First-principles data

Within HISS, As on Hf's site in monoclinic HfO2 (P21/c) (net spin 0 μB at charge +1 and 1 μB at charge 0) (remark: one charge is never the lowest (negative U)) is found to have a mass-weighted atomic displacement between the relaxed +1 and 0 charge states of 5.26 amu^½ Å and a peak atomic displacement for the +1/0 charge-state pair of 0.56 Å.
An antimony-on-nitrogen substitution in beta-Si<sub>3</sub>N<sub>4</sub> (3-fold Si-coordinated N site, mean distance 1.74 Å, total magnetic moment 1 μB for q = +1 and 0 μB for q = 0) was studied in HSE06 (remark: it has rearranged away from the named sites; one charge is never the lowest (negative U)), where its mass-weighted atomic displacement between the relaxed +1 and 0 charge states equals 2.42 amu^½ Å and its peak atomic displacement for the +1/0 charge-state pair equals 0.35 Å.
Within DD-r²SCAN, iridium at an interstitial site in 4H-SiC (P6<sub>3</sub>mc, #186) (total magnetic moment 1 μB for q = +2 and 0 μB for q = +1, metastable configuration at q = +2) (remark: one charge is never the lowest (negative U)) is found to have a mass-weighted atomic displacement between the relaxed +2 and +1 charge states of 1.68 amu^½ Å and a peak atomic displacement for the +2/+1 charge-state pair of 0.10 Å.
Potassium at an interstitial site in alpha-quartz SiO<sub>2</sub> (total magnetic moment 1 μB for q = 0 and 0 μB for q = -1, metastable configuration at q = -1) was studied in HISS (remark: one charge is never the lowest (negative U)), where its mass-weighted atomic displacement between the relaxed 0 and -1 charge states equals 7.51 amu^½ Å and its peak atomic displacement for the 0/-1 charge-state pair equals 1.05 Å.
interstitial H near the interface of h-BN on monolayer MoS2 (3.6 Å into the h-BN from interface 2, bonded to 1 N at charge +1, bonded to 2 B at charge -1) was studied in HSE06+D3(BJ) (remark: one site in one model; one charge is only metastable; includes a wider rearrangement of the stack; not converged with the cell's size; this method missed its lab check; includes rebonding), where its ΔQ between the relaxed geometries of charge states +1 and -1 equals 127.9 amu^½ Å.
Within HISS, an antimony-on-silicon substitution paired with a germanium vacancy defect in zinc-blende SiGe (F-43m, #216) (ordered alloy, total magnetic moment 1 μB for q = 0 and 0 μB for q = -1) (remark: the same atoms are lower as another defect; may be a broken-symmetry spin state; it has rearranged away from the named sites) is found to have a mass-weighted atomic displacement between the relaxed 0 and -1 charge states of 9.54 amu^½ Å and a peak atomic displacement for the 0/-1 charge-state pair of 0.69 Å.
A vacancy of C in C (Fd-3m) (net spin 0 μB at charge +2 and 1 μB at charge +1) was studied in HSE06, where its mass-weighted atomic displacement between the relaxed +2 and +1 charge states equals 0.33 amu^½ Å and its peak atomic displacement for the +2/+1 charge-state pair equals 0.03 Å.
Within HSE06, a copper-on-gallium substitution in wurtzite GaN (P6<sub>3</sub>mc, #186) (spin state with total moment 2 μB for defect charge 0 and 1 μB for defect charge -1) is found to have a mass-weighted atomic displacement between the relaxed 0 and -1 charge states of 1.22 amu^½ Å and a peak atomic displacement for the 0/-1 charge-state pair of 0.09 Å.